Calculated properties

optB88-vdW//rev-vdW-DF2 predicts that the reaction BN(C(CH3)(NCH3))(CH3)* → Me-amd* + B* on Co(0001) (Me-amd: N,N'-dimethylacetamidinate) (remark: not checked against measurements) has a reaction energy (each species adsorbed separately) of 1.18 eV. DD-PBE0 on HSE06 geometries predicts that the (Sc(Hf) + H(i)) complex in baddeleyite-type HfO2 (charge -1, spin 1/2, about C1 symmetry, nucleus: Sc with 7 O at 2.10 to 2.23 Å and 1 H at 2.38 Å, part of the defect, 4.14 Å from the atom with the most spin) (remark: transition-metal guests' couplings missed their lab check; this charge is never the stable one) has an isotropic ⁴⁵Sc hyperfine coupling a of -0.44 MHz and an axial ⁴⁵Sc hyperfine coupling b (A∥ = a + 2b) of -0.67 MHz. r²SCAN on r²SCAN+rVV10 geometries predicts that an O atom (bonded to Mo) of intact adsorbed MoO2Cl2 on bare Pt(111) slab (coverage = 0.94/nm2) (remark: partly dissociated, with a bond stretched by over 18%) has a Bader charge of O (ground state) of -0.74 e, a Bader charge of O (with the core hole, counting its charge) of -0.56 e and an adsorbate's gain of Bader electrons with the core hole (which overstates the charge transfer) of 0.87. LAK on r²SCAN geometries gives a Ga atom (bonded to 5 O; to 6 O without the defect; 2.31 Å from the defect) at an O vacancy (charge 0; the missing O was bonded to 3 Ga; nearest metals Ga at 1.6 Å, Ga at 1.7 Å, Ga at 2.3 Å, Ga at 2.9 Å and Ga at 3.1 Å) in amorphous oxide of In and Ga in the atomic ratio 1:2 (remark: such values missed their lab check; a learned potential made the glass) a quadrupole coupling C_Q of ⁷¹Ga of -16.3 MHz. DFT-r2SCAN predicts that Hf on Si's site next to Hf on Si's site in α-quartz SiO2 in P3221 (in its lowest form at each charge) (remark: depends on the cell's size; not checked against measurements) has a relaxation volume (charge +1, Fermi level at the valence band top) of 18.7 Å³ and a relaxation volume (charge +1, Fermi level at the conduction band bottom) of 33.6 Å³. DFT-r2SCAN gives an O atom (bonded to 1 Ga and 2 Zn; 2.96 Å from the defect) at interstitial H (charge -1; as H on metal; nearest metals Zn at 1.6 Å, Zn at 1.7 Å, Zn at 2.3 Å, Zn at 2.5 Å and Ga at 2.9 Å) in amorphous oxide of Ga and Zn in the atomic ratio 1:2 (remark: such values missed their lab check; a learned potential made the glass; usually not the lowest form at this charge) a quadrupole coupling C_Q of ¹⁷O of 3.56 MHz and a field-gradient asymmetry η of 0.83. r²SCAN+rVV10 predicts that the reaction SiH3* → SiH2* + H* (decomposition of an adsorbed fragment; the group's H moves to a surface C atom that is two bonds from its site) at two neighbouring top atoms (C-SiH3 and bare C) on diamond(111) surface, elsewhere covered by H (A_cell = 0.88 nm²) has a change in the cell's outward dipole (at the transition state, from the surface before the step) of -0.01 e Å and a change in the cell's outward dipole (with the products adsorbed, from the surface before the step) of 0.02 e Å. DFT-r2SCAN gives the (B(Al) + C(N)) complex in AlN (charge -1, Cs symmetry, atom: the defect's C, with 1 B and 3 Al as neighbours) an on-site force constant (stiffest axis, with all other atoms held) of 26.1 eV/Å², an on-site force constant (middle axis, with all other atoms held) of 22.5 eV/Å² and an on-site force constant (softest axis, with all other atoms held) of 21.0 eV/Å². DFT-HSE06 predicts that the As_Ga substitutional defect near the HfO2/GaAs(110) interface (d = 4.9 Å from interface 2 into GaAs, bottom (110) face of GaAs facing HfO2, 4-fold As coordination) (remark: one site in one model) has a net spin moment (charge state +1) of 1 μB, a length of the As atom's shortest bond, to As (charge state +1) of 2.506 Å, an intrinsic atomic orbital (IAO) charge of the As atom (charge state +1) of 0.22 e and a largest Hirshfeld spin of one atom, on As (charge state +1) of 0.25 μB. r²SCAN molecular dynamics predicts that one impact of a neutral 25 eV Cl atom on Br-terminated Si(100)-(2×1) (one Br per dimer atom) (along the normal, straight-in line passing 0.93 Å from Br (z = +2.1 Å) and 0.70 Å from Si (z = 0), z from the top, slab at 0 K, depth convention positive below the host's highest atom) (remark: one trajectory, not a mean) has a kinetic energy of the slab (at 30.4 fs) of 8.71 eV, a kinetic energy of the slab (at 37.9 fs) of 10.48 eV, a kinetic energy of the slab (at 76.6 fs) of 17.24 eV, a kinetic energy of the slab (at 209.7 fs) of 11.61 eV, a kinetic energy of the slab (at 321 fs) of 4.22 eV and a kinetic energy of the slab (at 429 fs) of 6.30 eV. DFT-r2SCAN gives an O atom (bonded to 3 Ga; 2.78 Å from the defect) at interstitial H (charge -1; as a hydroxyl; nearest metals Ga at 2.4 Å, Ga at 2.5 Å, Ga at 2.7 Å, Ga at 2.7 Å and Ga at 2.8 Å) in amorphous Ga2O3 (remark: not checked against measurements; a learned potential made the glass; metals trap two of the electrons; without the cell's charged background, about 0.2 eV higher per unit of positive charge; with the core hole its sign may differ) an initial-state O 1s binding-energy shift (relative to its element's mean in the defect-free film) of 0.38 eV and an initial-state O 1s binding-energy shift (relative to the same atom without the defect) of -0.09 eV. r²SCAN+rVV10 predicts that HF/m-WO3(001) at a coverage of 3.7 HF per nm², starting from the clean surface (1.08 nm² slab cell) has a mean Bader charge before the modification (surface W bonded to 1 F of the added atoms) of 3.12 e, a mean Bader charge after the modification (surface W bonded to 1 F of the added atoms) of 3.24 e, a mean length of the intact back bonds to O before the modification (surface W bonded to 1 F of the added atoms) of 1.929 Å and a mean length of the intact back bonds to O after the modification (surface W bonded to 1 F of the added atoms) of 1.903 Å. r²SCAN+rVV10 gives a gain peak (mostly the C-H stretch of CH3 bonded to N; the 3rd highest in wavenumber of 3 such) in the infrared difference spectrum (after less before, reacting groups only, field normal to the surface, 20 cm-1 line width) of the step Ti(NMe2)4 → Ti(NMe2)3* + NMe2* on O/Ru(0001) at θ = 1/4 ML, hcp hollow sites, (2×2) (1.0 nm² per periodic cell) (remark: not checked against measurements; the product may have lower forms) an infrared intensity gained (per cell, as that of one line of the same height) of 40 km/mol. r²SCAN+rVV10//rev-vdW-DF2 predicts that the dissociation of adsorbed HCl into adsorbed Cl and H on the Si-terminated (112) surface of tetragonal WSi2 at an initial nitrogen coverage of 7.2 atoms/nm² (slab cell with a surface area of 1.24 nm²) (remark: the same calculation in rev-vdW-DF2 missed its lab check on clean surfaces' barriers; the surface itself rearranges; the saddle has no imaginary mode on a rigid slab) has a reverse activation barrier from the separately adsorbed products of 2.18 eV. binary-encounter-Bethe (BEB) theory on G0W0 levels//ωB97X-D3(BJ) gives gaseous [InBr3]2 (name: indium tribromide dimer) (remark: not checked against measurements) a total electron-impact ionization cross section at 12 eV of 1.15 Å², a total electron-impact ionization cross section at 15 eV of 6.47 Å², a total electron-impact ionization cross section at 20 eV of 14.5 Å², a total electron-impact ionization cross section at 30 eV of 24.0 Å², a total electron-impact ionization cross section at 50 eV of 30.8 Å² and a total electron-impact ionization cross section at 70 eV of 31.6 Å². harmonic transition-state theory on RPBE//rev-vdW-DF2 gives the reaction of adsorbed NH3 with adsorbed Cl to give adsorbed NH2 and adsorbed HCl on Ir(111) pre-covered with 7.8 Cl atoms per nm² (slab cell with a surface area of 1.03 nm²) (remark: the layer rearranges into a higher form than its reference, and a lower one may exist; the barrier may be too high, as the path starts above the reactants' lowest state; the search may have missed a lower arrangement of the layer) a log10 of the forward rate constant in s⁻¹ (200 °C, per site at unit coverages) of 3.4, a log10 of the forward rate constant in s⁻¹ (300 °C, per site at unit coverages) of 5.5, a log10 of the forward rate constant in s⁻¹ (400 °C, per site at unit coverages) of 7.0 and a log10 of the backward rate constant in s⁻¹ (300 °C, per site at unit coverages) of 11.9. r²SCAN+rVV10 predicts that the etch step (*Ge)2(*GeH)Ge(OH) + H2O(g) + H2O(g) → (*Ge)(*GeH)Ge(OH)2 + *GeH + H2O(g) (H2O breaking the Ge-Ge back bond, with a second H2O as the proton's relay) on (100) face of germanium in the 2×1 reconstruction, with each dimer passivated by one OH and one H and OH confined to one side of the row (Ge centre, initial d(Ge–O) = 1.80 Å, d(Ge–Ge) = 2.44, 2.45, 2.52 Å, breaking the bond initially 2.45 Å long, 1.28 nm² cell) (remark: its k-points omit Γ, so the gap may be too wide) has a lowest unoccupied level of the slab (after the step, with any gaseous product gone, relative to vacuum) of -3.71 eV. LC-ωPBE-D3(BJ)/SMD//B3LYP-D4 predicts that aqueous-phase scission of the gallium–oxygen bond in GaCl2(H2O)-OGa(OH)2(H2O) (a molecular model for Ga2O3) by H2O2 (whose oxygen–oxygen bond stays intact) (1 M etchant, 3 more waters treated explicitly, bond from the metal to the incoming group forms first) (remark: this method missed its lab check; the change with temperature is unreliable; the metal has fewer neighbors than in many solids, so may react far more easily than its film; the metal may hold too few waters; ωB97M-V's barriers on metals are below measured ones; forms with a further bridge, which can be much lower, were left out) has a log10 of the Eyring rate per bond in s⁻¹ (80 °C, 1 mol/L of etchant) of 4.8. RPBE//rev-vdW-DF2 predicts that the reaction MoCl5(g) + 9/2 SiH3N(CH3)2(g) → MoSi2(s) + 9/2 CH3NCH2(g) + 5/2 SiCl2(g) + 9 H2(g) (remark: this method missed its lab check, putting depositions too far uphill) has an electronic reaction energy of 4.23 eV, a reaction free energy with each gas at 1 bar (200 °C) of -3.28 eV, a reaction free energy with each gas at 1 bar (300 °C) of -4.60 eV and a reaction free energy with each gas at 1 bar (400 °C) of -5.93 eV. optB88-vdW on rev-vdW-DF2 geometries gives an ordered monolayer of the phosphonic acid C4H11O3P (R-PO(OH)2 → RPO3* + H2, R = butyl) on adsorbate-free Rh(111) surface (4.02 molecules/nm², 1 per cell) (remark: not checked against measurements) a reaction energy per molecule (from the uncoated surface and the gas, negative if favourable) of -1.31 eV. r²SCAN-D4/SMD//B3LYP-D4 with 12 explicit outer waters predicts that the reduction [Ni(NH3)(H2O)5]³⁺ + e⁻ = [Ni(NH3)(H2O)5]²⁺ in aqueous solution (remark: the method's mean absolute error on like measurements is 0.30 V) has a standard reduction potential vs SHE of 1.83 V. DFT-r2SCAN gives the Cd(Ta) defect in TaN in No. 189 (energetically preferred site among the inequivalent ones) a Bader charge of Cd of 0.73 e, a magnetic moment of Cd of 0 μB, a relaxation volume of 3.0 Å³ and a shortest Cd-N distance of 2.20 Å. HSE06+D3(BJ)//r²SCAN+rVV10 gives one chlorine atom adsorbed on a 1T-phase ZrS2 monolayer (remark: not checked against measurements) an adsorption energy from the free atom (negative if bound) of -0.876 eV. LAK on r²SCAN geometries predicts that an O atom (bonded to 3 Ga; 2.79 Å from the defect) at an O vacancy (charge +2; the missing O was bonded to 2 Ga and 1 Zn; nearest metals Ga at 2.1 Å, Ga at 2.4 Å, Ga at 2.8 Å, Ga at 3.0 Å and Zn at 3.2 Å) in a-InGaZnO (In:Ga:Zn = 1:4:1) (remark: such values missed their lab check; a learned potential made the glass) has a quadrupole coupling C_Q of ¹⁷O of 5.17 MHz. rev-vdW-DF2 gives cyclo[C(CH)CCHCHCH] ring on Si-terminated ZrSi2(021) with lattice constants c < a < b a net Bader charge on the adsorbate of -1.93 e, a work function change on adsorption (one adsorbate per 0.92 nm²) of -0.49 eV and a highest harmonic wavenumber of the adsorbate of 3130 cm-1. ωB97M-V//r²SCAN+rVV10 gives SiH2Cl2/GaP(110), clean surface (0.80 intact molecules per nm²) (remark: the same calculation in r2SCAN+rVV10 missed its lab check; at best metastable, as a reacted form is lower in r2SCAN+rVV10) an adsorption energy (negative if bound) of -0.66 eV. DFT-HSE06 predicts that the (C(Al) + C(Al)) complex in alpha-Al2O3 in No. 167 (charge +3, spin 1/2, about C1 symmetry, nucleus: C with 3 O at 1.26 to 1.31 Å, part of the defect, 2.83 Å from the atom with the most spin) has a principal ¹³C hyperfine value (smallest in size) of -0.96 MHz, a principal ¹³C hyperfine value (middle in size) of -1.06 MHz, a principal ¹³C hyperfine value (largest in size) of 1.40 MHz and a core-polarization part of the isotropic ¹³C hyperfine coupling of -0.03 MHz. HSE06 ΔSCF on r²SCAN+rVV10 geometries predicts that a C atom (bonded to 3 H and N; C-N 1.49 Å; one of 7 alike) of intact adsorbed Sn(NMe2)4 on bare β-Si3N4 (0001) surface (coverage = 0.67/nm2) (remark: its lab check passed, but had no case like this; the surface is metastable, as it has a lower form) has a core-level C 1s binding energy (from the vacuum level of the adsorbate-free surface, calibrated to one measured line) of 291.55 eV. RPBE gives F at the Σ5 symmetric tilt grain boundary on the (210) plane with [001] tilt axis in fcc Au (0.76 nm² per solute atom) (remark: only its sign in r2SCAN was checked against measurements) a Rice-Wang change in the work of separation per solute atom (negative if embrittling) (solute at its most stable site on either fracture surface) of -0.87 eV. HSE06 at r²SCAN's lattice predicts that Al on Y's site next to F on O's site in cubic Y2O3 in Ia-3 (charge +1, C1 symmetry) has a mean distance from Al to 4 O neighbours (for the defect's Al) of 1.865 Å and a mean distance from F to 3 Y neighbours (for the defect's F) of 2.286 Å. DFT-HSE06 predicts that an O vacancy with added H near the interface of SiO2 on Si0.75Ge0.25(110) strained to Si (at a depth of 0.3 Å in amorphous SiO2 from interface 1) (remark: one site in one model) has a net spin moment (charge state -1) of 0.00 μB, a length of the H atom's shortest bond, to Si (charge state -1) of 1.521 Å and an intrinsic atomic orbital (IAO) charge of the H atom (charge state -1) of -0.14 e. ωB97X-D3(BJ) predicts that the first-order saddle point on the gas-phase ligand-exchange pathway from SnH2Cl2 + BH3 to SnH3Cl + BH2Cl (on the singlet potential energy surface) has a Sn-Cl distance (breaking bond) of 2.49 Å, a Sn-Cl Mayer bond order (breaking bond) of 0.57, a B-H distance (breaking bond) of 1.25 Å, a B-H Mayer bond order (breaking bond) of 0.68, a Sn-H distance (forming bond) of 2.05 Å and a Sn-H Mayer bond order (forming bond) of 0.27.